Computed values

DFT (r2SCAN) gives a Zn atom (bonded to 4 O; 2.97 Å from the defect) at an O vacancy (charge 0; the missing O was bonded to 2 In and 1 Ga; nearest metals In at 1.5 Å, Ga at 1.9 Å, Zn at 3.0 Å, In at 3.1 Å and Ga at 3.4 Å) in low-density amorphous structure of InGaZnO4 at 4.75 grams per cubic centimetre (remark: not checked against measurements; a learned potential made the glass; includes a lasting rearrangement of the glass; with the core hole its sign may differ) an initial-state Zn 1s core-level shift (CLS) from the mean Zn binding energy in the defect-free film of -0.47 eV and an initial-state chemical shift of the Zn 1s XPS binding energy from the same atom's defect-free value of 0.10 eV.